Computed values

Within LAK on r2SCAN geometries, a Ga atom (with a share of the trapped electrons; neighbours O at 1.87, 1.93, 1.98 and 2.24 Å; nearest metal In at 2.58 Å; 1.64 Å from the defect) at an O vacancy (charge 0; the missing O was bonded to 1 In, 2 Ga and 1 Zn; nearest metals In at 1.6 Å, Ga at 1.6 Å, Ga at 2.7 Å, Zn at 3.1 Å and Ga at 3.2 Å) in amorphous In-Ga-Zn-O (In:Ga:Zn = 3:2:1) (remark: such values missed their lab check; a learned potential made the glass; the structure isn't a minimum in HSE06; the sign means little, as η is near 1) is found to have a ⁷¹Ga quadrupolar coupling constant C_Q of -14.9 MHz and an asymmetry parameter of the nuclear quadrupole interaction of 0.98. A Ga atom (bonded to 6 O at 1.93 to 2.04 Å) in amorphous In-Ga oxide (In:Ga = 1:5) (defect-free, quenched sample 7) was studied in HSE06 on r2SCAN geometries (remark: such values missed their lab check; a learned potential made the glass), where its ⁷¹Ga quadrupolar coupling constant C_Q equals -4.1 MHz. A Ga atom (bonded to 5 O; 3.26 Å from the defect) at two interstitial H from a split H2 (charge 0; as one H on metal and a hydroxyl; the metals nearest to either H are Zn at 1.7 Å, Zn at 1.8 Å, Zn at 2.2 Å, In at 2.6 Å and In at 2.8 Å) in amorphous In-Ga-Zn-O (In:Ga:Zn = 2:1:3) was studied in r²SCAN (remark: such values missed their lab check; a learned potential made the glass), where its ⁷¹Ga quadrupolar coupling constant C_Q equals -9.9 MHz and its asymmetry parameter of the nuclear quadrupole interaction equals 0.53. A Ga atom (with a share of the trapped electrons; neighbours O at 1.84, 1.89 and 1.94 Å; nearest metal In at 2.74 Å; 1.8 Å from the defect) at an O vacancy (charge 0; the missing O was bonded to 2 In and 1 Ga; nearest metals In at 1.8 Å, Ga at 1.8 Å, In at 2.5 Å, Ga at 3.6 Å and Ga at 3.6 Å) in amorphous indium gallium oxide with an atomic In:Ga ratio of 1:2 was studied in LAK on r2SCAN geometries (remark: such values missed their lab check; a learned potential made the glass), where its ⁷¹Ga quadrupolar coupling constant C_Q equals -16.4 MHz and its asymmetry parameter of the nuclear quadrupole interaction equals 0.73. Within HSE06 on r2SCAN geometries, a Ga atom (with a share of the trapped electrons; neighbours O at 1.88, 1.91 and 1.92 Å; nearest metal Zn at 2.58 Å; 1.63 Å from the defect) at an O vacancy with one H 2.2 Å away (charge -1; as H on metal; the missing O was bonded to 2 Ga and 1 Zn; the metals nearest to the vacant site are Ga at 1.6 Å, Zn at 1.7 Å, Ga at 2.7 Å, Zn at 3.1 Å and Zn at 3.2 Å) in amorphous In-Ga-Zn-O (In:Ga:Zn = 1:1:2) (remark: such values missed their lab check; a learned potential made the glass; metals trap two of the electrons, and in HSE06 such forms are almost never as stable as charge +1; includes a lasting rearrangement of the glass) is found to have a ⁷¹Ga quadrupolar coupling constant C_Q of -20.9 MHz and an asymmetry parameter of the nuclear quadrupole interaction of 0.51. Within LAK on r2SCAN geometries, a Ga atom (bonded to 5 O; 3.73 Å from the defect) at interstitial H (charge -1; as a hydroxyl; nearest metals Ga at 2.3 Å, In at 2.7 Å, In at 2.8 Å, In at 3.1 Å and Ga at 3.2 Å) in amorphous In-Ga-Zn-O (In:Ga:Zn = 2:3:1) (remark: such values missed their lab check; a learned potential made the glass; it may ionize in a larger cell; metals trap two of the electrons, and in HSE06 such forms are almost never as stable as charge +1) is found to have a ⁷¹Ga quadrupolar coupling constant C_Q of -5.7 MHz. A Ga atom (bonded to 4 O at 1.80 to 1.94 Å) in amorphous In-Ga-Zn oxide (In:Ga:Zn = 1:4:1) (defect-free, quenched sample 7) was studied in HSE06 on r2SCAN geometries (remark: such values missed their lab check; a learned potential made the glass), where its ⁷¹Ga quadrupolar coupling constant C_Q equals -25.1 MHz. Within LAK on r2SCAN geometries, a Ga atom (neighbours O at 1.83, 1.85 and 1.86 Å; H at 1.56 Å; nearest metal Ga at 2.87 Å; 1.56 Å from the defect) at an O vacancy holding one H (charge +1; as H on metal; the missing O was bonded to 2 Ga and 1 Zn; nearest metals Ga at 1.6 Å, Zn at 2.3 Å, Ga at 2.8 Å, Ga at 2.8 Å and Ga at 3.2 Å) in amorphous gallium zinc oxide with an atomic Ga:Zn ratio of 5:1 (remark: such values missed their lab check; a learned potential made the glass) is found to have a ⁷¹Ga quadrupolar coupling constant C_Q of -21.4 MHz and an asymmetry parameter of the nuclear quadrupole interaction of 0.45. Within LAK on r2SCAN geometries, a Ga atom (bonded to 4 O; 3.10 Å from the defect) at interstitial H (charge -1; as H on metal; nearest metals Zn at 1.7 Å, Ga at 2.0 Å, Zn at 2.0 Å, Ga at 3.1 Å and Zn at 3.2 Å) in amorphous In-Ga-Zn-O (In:Ga:Zn = 2:1:2) (remark: such values missed their lab check; a learned potential made the glass; usually not the lowest form at this charge) is found to have a ⁷¹Ga quadrupolar coupling constant C_Q of -7.1 MHz. Within r²SCAN, a Ga atom (bonded to 5 O; 3.77 Å from the defect) at an O vacancy holding one H (charge -1; as H on metal; the missing O was bonded to 3 Ga; nearest metals Ga at 1.4 Å, Ga at 1.5 Å, Ga at 2.6 Å, Ga at 2.8 Å and Ga at 3.4 Å) in amorphous Ga2O3 (remark: such values missed their lab check; a learned potential made the glass; the structure isn't a minimum in HSE06; metals trap two of the electrons) is found to have a ⁷¹Ga quadrupolar coupling constant C_Q of 19.4 MHz and an asymmetry parameter of the nuclear quadrupole interaction of 0.35. Within HSE06 on r2SCAN geometries, a Ga atom (neighbours O at 1.86, 1.90, 1.95 and 2.27 Å; H at 1.55 Å; nearest metal Ga at 2.86 Å; 1.55 Å from the defect) at an O vacancy holding one H (charge +1; as H on metal; the missing O was bonded to 2 Ga and 1 Zn; nearest metals Ga at 1.7 Å, Zn at 3.0 Å, Ga at 3.0 Å, Ga at 3.2 Å and Ga at 3.5 Å) in amorphous gallium zinc oxide with an atomic Ga:Zn ratio of 2:1 (remark: such values missed their lab check; a learned potential made the glass; includes a lasting rearrangement of the glass) is found to have a ⁷¹Ga quadrupolar coupling constant C_Q of -29.3 MHz and an asymmetry parameter of the nuclear quadrupole interaction of 0.22. Within r²SCAN, a Ga atom (bonded to 5 O; 3.74 Å from the defect) at an O vacancy with one H 3.6 Å away (charge -1; as H on metal; the missing O was bonded to 3 In; the metals nearest to the vacant site are Ga at 1.7 Å, In at 1.7 Å, In at 2.3 Å, In at 3.1 Å and In at 3.1 Å) in amorphous In-Ga-Zn-O (In:Ga:Zn = 3:1:1) (remark: such values missed their lab check; a learned potential made the glass; it may ionize in a larger cell; metals trap two of the electrons, and in HSE06 such forms are almost never as stable as charge +1; the sign means little, as η is near 1) is found to have a ⁷¹Ga quadrupolar coupling constant C_Q of -17.4 MHz and an asymmetry parameter of the nuclear quadrupole interaction of 0.94. Within HSE06 on r2SCAN geometries, a Ga atom (bonded to 5 O; 2.73 Å from the defect) at interstitial H (charge -1; as H on metal; nearest metals In at 1.7 Å, Ga at 2.7 Å, In at 2.8 Å, Ga at 2.8 Å and Ga at 3.4 Å) in amorphous indium gallium oxide with an atomic In:Ga ratio of 1:1 (remark: such values missed their lab check; a learned potential made the glass; usually not the lowest form at this charge) is found to have a ⁷¹Ga quadrupolar coupling constant C_Q of 16.5 MHz. Within LAK on r2SCAN geometries, a Ga atom (bonded to 4 O; 3.69 Å from the defect) at an O vacancy (charge +2; the missing O was bonded to 1 In and 3 Ga; nearest metals In at 2.0 Å, Ga at 2.3 Å, Ga at 2.3 Å, Ga at 2.6 Å and Ga at 3.4 Å) in amorphous In-Ga-Zn-O (In:Ga:Zn = 1:2:1) (remark: such values missed their lab check; a learned potential made the glass; includes a lasting rearrangement of the glass) is found to have a ⁷¹Ga quadrupolar coupling constant C_Q of 12.8 MHz. A Ga atom (bonded to 5 O; 3.02 Å from the defect) at interstitial H (charge +1; as a hydroxyl; nearest metals Zn at 2.4 Å, Zn at 2.5 Å, Zn at 2.5 Å, Ga at 3.0 Å and Zn at 3.0 Å) in amorphous gallium zinc oxide with an atomic Ga:Zn ratio of 1:1 was studied in r²SCAN (remark: such values missed their lab check; a learned potential made the glass; the sign means little, as η is near 1), where its ⁷¹Ga quadrupolar coupling constant C_Q equals 7.2 MHz and its asymmetry parameter of the nuclear quadrupole interaction equals 0.97. Within r²SCAN, a Ga atom (bonded to 4 O; 3.78 Å from the defect) at an O vacancy with one H 2.9 Å away (charge -1; as H on metal; the missing O was bonded to 1 Ga and 2 Zn; the metals nearest to the vacant site are Ga at 1.5 Å, Zn at 1.7 Å, Zn at 1.8 Å, Zn at 2.7 Å and Ga at 3.3 Å) in amorphous In-Ga-Zn-O (In:Ga:Zn = 1:3:6) (remark: such values missed their lab check; a learned potential made the glass; metals trap two of the electrons, and in HSE06 such forms are almost never as stable as charge +1) is found to have a ⁷¹Ga quadrupolar coupling constant C_Q of -7.8 MHz and an asymmetry parameter of the nuclear quadrupole interaction of 0.89. A Ga atom (bonded to 4 O; 2.77 Å from the defect) at interstitial H (charge -1; as H on metal; nearest metals Ga at 1.5 Å, Ga at 2.7 Å, Ga at 2.8 Å, Ga at 3.2 Å and Zn at 3.3 Å) in InGaZnO4 (amorphous, low density, 5.53 g/cm³) was studied in LAK on r2SCAN geometries (remark: such values missed their lab check; a learned potential made the glass; usually not the lowest form at this charge; includes a lasting rearrangement of the glass), where its ⁷¹Ga quadrupolar coupling constant C_Q equals 17.3 MHz. Within LAK on r2SCAN geometries, a Ga atom (bonded to 4 O; 2.77 Å from the defect) at interstitial H (charge -1; as a hydroxyl; nearest metals Zn at 2.6 Å, In at 2.7 Å, Ga at 2.8 Å, In at 2.9 Å and In at 2.9 Å) in amorphous In-Ga-Zn-O (In:Ga:Zn = 5:1:6) (remark: such values missed their lab check; a learned potential made the glass; it may ionize in a larger cell; metals trap two of the electrons, and in HSE06 such forms are almost never as stable as charge +1) is found to have a ⁷¹Ga quadrupolar coupling constant C_Q of 13.8 MHz. Within HSE06 on r2SCAN geometries, a Ga atom (bonded to 4 O at 1.82 to 1.89 Å) in amorphous gallium zinc oxide with an atomic Ga:Zn ratio of 1:2 (defect-free quenched configuration #3) (remark: such values missed their lab check; a learned potential made the glass) is found to have a ⁷¹Ga quadrupolar coupling constant C_Q of -20.3 MHz. A Ga atom (bonded to 4 O at 1.81 to 1.88 Å) (the higher in coupling of 2 such) in amorphous Ga-Zn oxide (Ga:Zn = 1:5) (defect-free, quenched sample 5) was studied in HSE06 on r2SCAN geometries (remark: such values missed their lab check; a learned potential made the glass), where its ⁷¹Ga quadrupolar coupling constant C_Q equals 16.9 MHz. A Ga atom (neighbours O at 1.81, 1.87, 1.88 and 1.94 Å; nearest metal Ga at 2.89 Å; 2.6 Å from the defect) at an O vacancy (charge +2; the missing O was bonded to 2 In and 1 Ga; nearest metals Ga at 2.6 Å, In at 2.6 Å, In at 2.8 Å, In at 3.2 Å and In at 3.4 Å) in amorphous indium gallium oxide with an atomic In:Ga ratio of 2:1 was studied in LAK on r2SCAN geometries (remark: such values missed their lab check; a learned potential made the glass; includes a lasting rearrangement of the glass), where its ⁷¹Ga quadrupolar coupling constant C_Q equals 33.1 MHz and its asymmetry parameter of the nuclear quadrupole interaction equals 0.27. A Ga atom (bonded to 4 O; to 5 O without the defect; 2.40 Å from the defect) at an O vacancy (charge +2; the missing O was bonded to 3 In and 1 Ga; nearest metals In at 1.9 Å, In at 2.2 Å, Ga at 2.4 Å, In at 2.6 Å and In at 3.3 Å) in amorphous indium gallium oxide with an atomic In:Ga ratio of 3:1 was studied in r²SCAN (remark: such values missed their lab check; a learned potential made the glass), where its ⁷¹Ga quadrupolar coupling constant C_Q equals 18.1 MHz and its asymmetry parameter of the nuclear quadrupole interaction equals 0.39.